Simulation summary

We ran transition-state theory on HSE06-D3(BJ)//r2SCAN+rVV10 on MoO2Br2 adsorbed on amorphous SiO2 with 4.1 OH per nm² (1.45 nm² cell) (remark: not checked against measurements; one patch of a glass that a learned potential made; the slab has a lower form) and found that its Arrhenius parameter E$_{a}$ of molecular desorption at 250 °C is 1.04 eV, its log10(k$_{des}$/s⁻¹) for molecular desorption at 150 °C is 5.4, its log10(k$_{des}$/s⁻¹) for molecular desorption at 250 °C is 7.8, its log10(k$_{des}$/s⁻¹) for molecular desorption at 350 °C is 9.4 and its log10(k$_{des}$/s⁻¹) for molecular desorption at 450 °C is 10.5.